Within DFT-r2SCAN, N(O) in MgO (magnesium oxide) (charge -1) is found to have a mean Bader charge per atom for 6 Mg atoms lying 2.1 Å from the defect center of 1.66 e and a mean Bader charge per atom for 10 O atoms lying 3.0 Å from the defect center of -1.67 e.